First-principles data

When AgAuZn₅ [P4/mmm] is calculated with DFT (r2SCAN), the gold electric field gradient (Vzz) is -12.6 ×10²¹ V/m², the Au quadrupolar asymmetry parameter ηQ is 0.00, the magnitude of e²qQ/h at the Au site is 166 MHz and the highest-frequency Au NQR line is 83.0 MHz.
We ran DFT (r2SCAN) on Sc₃Ir₂Ag [P4/mmm] and found that its iridium electric field gradient (Vzz) is 1.44 ×10²¹ V/m², its Ir quadrupolar asymmetry parameter ηQ is 0.00, its magnitude of e²qQ/h at the Ir site is 28.4 MHz and its highest-frequency Ir NQR line is 14.2 MHz.
We ran r²SCAN+SOC on Cr₄TiTe₈ [P3̄m1] and found that its orbital magnetic moment of titanium with spins along c is -0.010 μB and its m_orb(Ti) for M ∥ a is -0.012 μB.
When Co₁₄Al [P4₂/mnm] is calculated with r²SCAN+SOC, the magnetic anisotropy energy density is -1.01 MJ/m³ and the magnetocrystalline anisotropy (MCA) is -0.075 meV per magnetic atom.
We ran DFT (r2SCAN) on TbPt₂Sn [P6₃/mmc] and found that its platinum electric field gradient (Vzz) is -9.43 ×10²¹ V/m² and its Pt quadrupolar asymmetry parameter ηQ is 0.00.
When p-type conduction in 27R-carborundum [R3m] is calculated with r²SCAN+SOC, the maximum PF/τ at 300 K is 11 ×10¹⁰ W/(m K² s).
When Cu₁₄AuGe [Amm2] is calculated with DFT (r2SCAN), the gold electric field gradient (Vzz) is -11.5 ×10²¹ V/m², the Au quadrupolar asymmetry parameter ηQ is 0.84, the magnitude of e²qQ/h at the Au site is 152 MHz and the highest-frequency Au NQR line is 84.3 MHz.
When a selenium vacancy in chalcopyrite CuBSe₂ [I4̄2d] is calculated with hybrid DFT (HSE06) (remark: further charges may be stable), the trap level Et − Ev (2+/0) is 0.20 eV, the trap depth Ec − Et (2+/0) is 2.19 eV, the trap level Et − Ev (0/-) is 0.86 eV, the trap depth Ec − Et (0/-) is 1.53 eV, the trap level Et − Ev (-/2-) is 1.45 eV and the trap depth Ec − Et (-/2-) is 0.94 eV.